Calculated properties

We ran GGA-PBEsol on Al–vacancy pair on the Ir sublattice in Al1 Ir1 (Pm-3m, no. 221) (remark: the same calculation in r2SCAN missed its lab check on diffusion in compounds; pairs of vacancies form at almost no cost in this crystal) and found that its activation energy of diffusion, formation plus migration (stoichiometric crystal at 300 °C) is 6.75 eV.
We ran rev-vdW-DF2 on adsorbed CCHC(C)CHCHCC on Ru(0001) with preadsorbed CN at 2.0 per nm² (surface cell area 1.02 nm²) (remark: this method missed its lab check on clean surfaces) and found that its formation energy (against CH4(g) and H2(g)) is 8.53 eV and its change in adsorption energy from the clean surface (positive if weaker) is 0.31 eV.
When the H–H complex ($\mathrm{H_{i}}$–$\mathrm{H_{i}}$) in zinc-blende gallium antimonide (most stable configuration of each charge state) is calculated with HSE (remark: not checked against measurements), the isotropic principal value of the elastic dipole (positive if it expands the crystal) (charge 0) is 2.2 eV.
When an O atom (bonded to 1 In, 1 Ga and 2 Zn; 3.39 Å from the defect) at an O vacancy holding two H (charge 0; as two H on metals; the missing O was bonded to 1 Ga and 2 Zn; nearest metals Ga at 1.8 Å, Zn at 2.0 Å, Zn at 2.8 Å, In at 2.9 Å and Ga at 3.7 Å) in reduced-density amorphous InGaZnO$_{4}$ (ρ = 4.75 g cm⁻³) is calculated with LAK on r2SCAN geometries (remark: such values missed their lab check; a learned potential made the glass), the quadrupole coupling C_Q of ¹⁷O is 2.65 MHz.
When the N–vacancy complex ($\mathrm{N_{O}}$–$\mathrm{V_{O}}$) in α-quartz silica (P3$_{2}$21, no. 154) (most stable configuration of each charge state) is calculated with r²SCAN (remark: not checked against measurements), the lowest principal value of the elastic dipole (positive if it expands the crystal) (charge -1, Fermi level at the valence band top) is -5.4 eV, the middle principal value of the elastic dipole (positive if it expands the crystal) (charge -1, Fermi level at the valence band top) is 0.7 eV and the highest principal value of the elastic dipole (positive if it expands the crystal) (charge -1, Fermi level at the valence band top) is 3.3 eV.
We ran detailed balance with unit sticking on rev-vdW-DF2 on MoOCl$_{4}$ adsorbed on the Mo/N-terminated (001) surface of β-Mo$_{2}$N (remark: this method missed its lab check on binding energies; some starts fell apart, so it may be short-lived) and found that its log10 of the desorption rate constant in s⁻¹ (200 °C) is -47.7, its log10 of the desorption rate constant in s⁻¹ (300 °C) is -36.2 and its log10 of the desorption rate constant in s⁻¹ (400 °C) is -28.1.
We ran transition-state theory on optB88-vdW//r2SCAN+rVV10 on the reaction HfI4 → HfI3* + I* at a full inhibitor layer of butylphosphonic acid (bound by BuPO3H2 → PC4H10O3* + ½ H2; 5.4 per nm²) on clean W(110) (1.48 nm² supercell, gas pressure 10 Pa) (remark: not checked against measurements; from a constrained structure, not a true saddle; with estimated vibrations) and found that its log10 of the rate constant of the reaction from the adsorbed state in s⁻¹ (250 °C) is -71.3.
When gaseous Ti(NMe2)(OH) (name: (dimethylamido)(hydroxo)titanium) is calculated with r2SCAN-D4//ωB97X-D3(BJ) (remark: not checked against measurements), the vertical ionization energy is 6.31 eV, the adiabatic ionization energy is 6.14 eV, the vertical electron affinity is 0.16 eV, the adiabatic electron affinity is 0.23 eV and the anion vertical detachment energy is 0.27 eV.
When a single interstitial Cu atom in a-Si$_{3}$N$_{4}$ (q = +1, E$_{F}$ = E$_{g}$/2 above the VBM, average of the lowest-energy sites of all cells) is calculated with HSE06 on r2SCAN geometries (remark: not checked against measurements; a learned potential made the glass; the guest binds to a flaw of the glass in some cells), the solution energy (against a free Cu atom) is -2.29 eV.
We ran transition-state theory on rev-vdW-DF2//r2SCAN+rVV10 (no better than guessing on published processes) on the initial uptake of tetrakis(tert-butoxo)hafnium after the inhibitor butylphosphonic acid (100 Pa; a full layer wherever it stays) on clean Ru(0001) compared with amorphous HfO$_{2}$ with an OH density of 6.7 nm⁻² (precursor pressure of 10 Pa) (remark: this method missed its lab check on sticking probabilities; first steps on ideal surfaces, not a film's selectivity; one patch of a glass that a learned potential made; this approach missed its lab check on selectivity; uptake on HfO2 is rough; uptake on Ru(0001) may be too low) and found that its log10 of the uptake rate on Ru(0001) over that on HfO2 (150 °C) is -43.7 and its log10 of the uptake rate on Ru(0001) over that on HfO2 (250 °C) is -35.0.
When substitutional Ti on Cu sites at the (112)[1-10] symmetric tilt grain boundary of θ-phase CuAl$_{2}$ (A = 0.83 nm² per solute) is calculated with RPBE (remark: not checked against measurements), the segregation energy from a substitutional site in bulk CuAl2 (negative if bound) (most stable site) is -1.15 eV.
We ran r2SCAN+rVV10 on WCl$_{6}$ adsorbed on the amorphous HfO$_{2}$ surface carrying 6.7 OH per square nanometre (coverage 0.84 per nm², reacted: split into WCl5 (on Hf and O) and Cl (on Hf), 1 W-Cl bond opened) (remark: not checked against measurements; one small patch, and a learned potential made the glass; other products may be lower) and found that its reactive adsorption energy from the gas (negative if exothermic) is -2.84 eV.